* wurtzite GaN (space group P63mc), Mn on Ga's site next to Sn on Ga's site, charge +1, spin 2, about C1 symmetry, nucleus: Ga with 4 N at 1.94 to 1.95 Å, 3.11 Å from the atom with the most spin: HSE06 quadrupole coupling eQVzz/h of ⁶⁹Ga -3.22 MHz, field-gradient asymmetry η 0.70, net spin on the atom (in its Voronoi cell) 0.011 electrons, net s spin on the atom (in its PAW sphere) 0.003 electrons, net p spin on the atom (in its PAW sphere) 0.005 electrons, net d spin on the atom (in its PAW sphere) 0.002 electrons